crystal	space group	functional	result	lab value
V2Mo2O11	P21/m	r2SCAN+rVV10	theoretical density 4.25 g/cc; signed distance to the hull of all other phases (positive above) 28 meV per atom; cohesive energy E_c 5.80 eV/atom	-
Mg2In2N3	P-3m1	r²SCAN	theoretical density 5.55 g/cc; cohesive energy E_c 3.65 eV/atom	-
ThPa3V5Si3O28	P1	r²SCAN	theoretical density 3.78 g/cc; signed distance to the hull of all other phases (positive above) 32 meV per atom; cohesive energy E_c 6.63 eV/atom	-
Ba24CuSb7(BO3)8	P-3m1	HSEsol	theoretical density 5.09 g/cc	-
Hf7Ta2C6Te3	P63/mcm	r²SCAN	theoretical density 12.39 g/cc; signed distance to the hull of all other phases (positive above) 131 meV per atom; cohesive energy E_c 7.13 eV/atom; density of states at the Fermi level 0.25 per eV per atom	-
BiVO4	P21/m	r²SCAN	theoretical density 5.95 g/cc; signed distance to the hull of all other phases (positive above) 18 meV per atom; cohesive energy E_c 5.15 eV/atom	BiVO4 (pucherite, Pbcn): density 6.57 g/cm³ (calculated from X-ray cell)
MgMnHfO4	P4122	r2SCAN+U	theoretical density 6.30 g/cc; signed distance to the hull of all other phases (positive above) 13 meV per atom	-
CuBS2	Pna21	r²SCAN	theoretical density 4.07 g/cc; cohesive energy E_c 4.44 eV/atom	-
infinite-layer SrCuO2	P4/mmm	r2SCAN+U	theoretical density 5.76 g/cc; signed distance to the hull of all other phases (positive above) 11 meV per atom	SrCuO2 (Cmcm): density 5.32 g/cm³ (single crystal, X-ray density)
MnPd2	Pnma	r²SCAN	theoretical density 9.96 g/cc; signed distance to the hull of all other phases (positive above) -13 meV per atom; cohesive energy E_c 4.26 eV/atom; density of states at the Fermi level 0.20 per eV per atom	-
Ag4FeIr3(SO4)8	C2/m	r²SCAN	theoretical density 5.03 g/cc; signed distance to the hull of all other phases (positive above) 2 meV per atom; cohesive energy E_c 4.31 eV/atom	-
CoNi2OsIr2Pt4	P4/mmm	r²SCAN	theoretical density 18.55 g/cc; cohesive energy E_c 5.99 eV/atom; density of states at the Fermi level 0.96 per eV per atom	-
Ba2MgTeO6	P-3m1	r²SCAN	theoretical density 6.28 g/cc; signed distance to the hull of all other phases (positive above) 9 meV per atom; cohesive energy E_c 5.02 eV/atom	-
Sr2NCl	R-3m	r²SCAN	theoretical density 4.05 g/cc; signed distance to the hull of all other phases (positive above) -95 meV per atom; cohesive energy E_c 4.10 eV/atom	-
BaBi2O6	P-31m	r²SCAN	theoretical density 6.87 g/cc; signed distance to the hull of all other phases (positive above) -10 meV per atom; cohesive energy E_c 4.12 eV/atom	-
NaPd2	Fd-3m	r²SCAN	theoretical density 7.37 g/cc; signed distance to the hull of all other phases (positive above) -66 meV per atom; cohesive energy E_c 3.27 eV/atom; density of states at the Fermi level 0.50 per eV per atom	-
LaC6N9 (lanthanum dicyanamide)	Cmcm	r²SCAN	theoretical density 2.31 g/cc; signed distance to the hull of all other phases (positive above) 279 meV per atom; cohesive energy E_c 5.84 eV/atom	-
KLaHf2S6	Pmc21	r2SCAN+rVV10	theoretical density 5.22 g/cc; signed distance to the hull of all other phases (positive above) 26 meV per atom; cohesive energy E_c 5.68 eV/atom	-
Zr2ON2	Fddd	r²SCAN	theoretical density 5.36 g/cc; signed distance to the hull of all other phases (positive above) 185 meV per atom; cohesive energy E_c 6.98 eV/atom	-
Sr3C14O3	P-6	r2SCAN+rVV10	theoretical density 3.26 g/cc; signed distance to the hull of all other phases (positive above) 49 meV per atom; cohesive energy E_c 6.98 eV/atom; density of states at the Fermi level 0.02 per eV per atom	-
Li3CoSn2O8	P-1	r²SCAN	theoretical density 4.83 g/cc; signed distance to the hull of all other phases (positive above) 134 meV per atom; cohesive energy E_c 4.42 eV/atom	-
Ni3Pt	P2/m	r²SCAN	theoretical density 12.90 g/cc; signed distance to the hull of all other phases (positive above) 46 meV per atom; cohesive energy E_c 4.93 eV/atom; density of states at the Fermi level 1.02 per eV per atom	-
FeAl12Mo11O36	Cm	r2SCAN+U	theoretical density 4.68 g/cc; signed distance to the hull of all other phases (positive above) 92 meV per atom	-
Ni2SiO4 (dinickel orthosilicate)	Imma	r2SCAN+U	theoretical density 5.21 g/cc; signed distance to the hull of all other phases (positive above) -5 meV per atom	Ni2SiO4 (olivine, Pnma): density 4.917 g/cm³ (298 K, X-ray diffraction)